Calculated properties

crystal; system; method; remark; result
lanthanum ytterbium oxide perovskite; -; HSE06 on r²SCAN+rVV10 geometries; 4f levels left out; calculated energy gap 6.54 eV
polar orthorhombic (Pca21) HfO2; (001) film at 0% biaxial strain; r²SCAN+rVV10; not checked against measurements; calculated energy gap 4.97 eV
P21/c Hf₀.₅Zr₀.₅O₂ with 12.5% of the cations replaced by Ti; epitaxially strained to the (111) plane of the polar phase at 0% biaxial strain, in its own lowest-energy orientation, single Hf₁₄Zr₁₄Ti₄O₆₄ SQS; HSE06 on r²SCAN+rVV10 geometries; "not checked against measurements; the monoclinic phase is strongly distorted"; calculated energy gap (counting any defect levels) 4.83 eV
polar orthorhombic (Pca21) Hf0.5Zr0.5O2 with La on 6.25% of the cation sites and compensating vacancies on 1.56% of the O sites; stress-free, one quasi-random Hf15Zr15La2O63 cell; GGA-PBEsol; not checked against measurements; calculated energy gap (counting any defect levels) 3.48 eV
polar orthorhombic (Pca21) Hf0.5Zr0.5O2 with Mg on 9.38% of the cation sites and compensating vacancies on 4.69% of the O sites; stress-free, one quasi-random Zr15Hf14Mg3O61 cell; HSE06 on r²SCAN+rVV10 geometries; not checked against measurements; calculated energy gap (counting any defect levels) 5.22 eV
cation–anion codoped Pca2₁ ZrO₂ (Ga on 6.25% of cation sites, F on 3.12% of anion sites); stress-free, Zr₃₀Ga₂O₆₂F₂ SQS supercell, one configuration; HSE; not checked against measurements; calculated energy gap (counting any defect levels) 5.65 eV
5-layer stack of WS2 in AbA CaC AbA CaC AcA stacking; anion positions in capital letters, lowest atomic plane first; HSE06 on r²SCAN+rVV10 geometries; not checked against measurements; calculated energy gap 1.70 eV
PbTiO₃ crystallized in a perovskite lattice; (001) film at +2% biaxial strain, space group Amm2; HSE06 on r²SCAN+rVV10 geometries; not checked against measurements; calculated energy gap 3.28 eV
Fe-doped monoclinic Hf₀.₅Zr₀.₅O₂ (P21/c) with Fe on 6.25% of cation sites and charge-compensating vacancies on 1.56% of O sites; stress-free, Hf₁₅Zr₁₅Fe₂O₆₃ SQS supercell, one configuration; HSE06 on r²SCAN+rVV10 geometries; not checked against measurements; calculated energy gap (counting any defect levels) 3.78 eV
Zn/Sb co-substituted anatase TiO₂ with 1 Zn and 2 Sb on the Ti sublattice per 8 f.u.; energetically preferred among sampled configurations, mechanically free, P2 structure; r²SCAN+rVV10; not checked against measurements; calculated energy gap 2.59 eV
tetragonal (P42/nmc) HfO2 with Si on 6.25% of the cation sites; clamped to the polar phase's (111) plane at -3% biaxial strain, in its own lowest orientation, one quasi-random Hf30Si2O64 cell; r²SCAN; "not checked against measurements; the tetragonal cell is distorted, and is tetragonal only on average"; calculated energy gap (counting any defect levels) 5.05 eV
rutile TiO₂ supercell (8 formula units) with 1 La and 1 Ta substituting for Ti atoms; energetically preferred among sampled configurations, mechanically free, P1 structure; DD-PBE0 on r²SCAN+rVV10 geometries; "not checked against measurements; the rutile cell is partly reconstructed"; calculated energy gap 4.15 eV
Nb-substituted orthorhombic Pca2_1 ZrO₂ (Nb on 12.5% of cation sites) compensated by vacancies on 3.12% of cation sites; stress-free, Zr₂₇Nb₄O₆₄ SQS supercell, one configuration; r²SCAN; not checked against measurements; calculated energy gap (counting any defect levels) 3.41 eV
anatase TiO2 with 2 V for Ti and 2 N for O in 8 formula units; lowest arrangement found, stress-free, space group P21; DD-PBE0 on r²SCAN+rVV10 geometries; not checked against measurements; calculated energy gap 2.32 eV
(100)-oriented 180° domain boundary in polar orthorhombic ZrO₂, space group Pca2_1; tetragonal pattern unchanged across the wall, polar layers staggered by half a cell, nonpolar axes a and b strained by 0% and -1.5%, respectively; HSE06 on r²SCAN+rVV10 geometries; not checked against measurements; "calculated energy gap (of a single domain, on the supercell's k-mesh) 5.49 eV; calculated energy gap (with the walls, on the supercell's k-mesh) 5.51 eV; ΔE_VBM relative to a single domain 0.02 eV; ΔE_c relative to a single domain 0.05 eV"
wurtzite AlN with B on 8.33% of the cation sites, with the dopants confined to every second basal plane; stress-free, Al44B4N48 cell, uniform polarization reversal through the layered hexagonal structure; HSE06 on r²SCAN+rVV10 geometries; -; calculated energy gap (at the transition state) 4.78 eV